Calculated properties

[DFT (r2SCAN)] GdNi2B2C (gadolinium nickel borocarbide) (I4/mmm): heat of formation = -0.5 eV/atom
[rev-vdW-DF2] LiGeP (P63mc): heat of formation = -0.3 eV/atom
[DFT (r2SCAN)] PbYVWO8 (I-4): heat of formation = -2.6 eV/atom
[DFT (r2SCAN)] Cs2LiInF6 (P63mc): heat of formation = -3.0 eV/atom